formula & case & functional & remark & initial-state Zn 1s core-level binding energy shift relative to the Zn average in the defect-free film [eV] & initial-state chemical shift of the Zn 1s XPS binding energy from the same atom's defect-free value [eV] \\
\hline
a-InGaZnO4 (low density, 5.24 g/cc) & Zn atom (bonded to 4 O; 3.81 Å from the defect) at an O vacancy (charge +2; the missing O was bonded to 1 In, 1 Ga and 1 Zn; nearest metals Zn at 2.2 Å, Ga at 3.0 Å, Zn at 3.4 Å, In at 3.4 Å and Zn at 3.4 Å) & DFT-r2SCAN & not checked against measurements; a learned potential made the glass; the structure isn't a minimum in HSE06; includes a lasting rearrangement of the glass; without the cell's charged background, about 0.2 eV higher per unit of positive charge; with the core hole its sign may differ & -0.22 & -0.44 \\